With optB88-vdW//rev-vdW-DF2, we obtain for the reaction Ru(CH2CHCH2)2(cod)* + O* → Ru(CH2CHCH2)2* + cyclo[CH(O)CH2CH2CHCHCH2CH2CH]* on Ru(0001) (cod: 1,5-cyclooctadiene) (remark: this method puts whole depositions too far uphill) a reaction energy with each species adsorbed separately of -1.12 eV.
With rev-vdW-DF2, we obtain for the reaction MoO(CH3)Cl2* → Mo(CH3)Cl2* + O* on Mo(110) (remark: this method puts whole depositions too far uphill; a bond is so stretched that an adsorbate may be little more than its pieces) a reaction energy with each species adsorbed separately of -0.36 eV.